DFT results

compound, case, method, minimum Mn-Mo distance [Å], Q_Bader of solute Mn [e], "GB expansion along the plane normal, referenced to the clean GB [Å]"
Mn at the Σ3 (112)[1-10] symmetric tilt grain boundary (coherent twin) in bcc Mo, "substituting for Mo, 1.37 solute atoms per nm²", r2SCAN meta-GGA, 2.70, 0.21, -0.02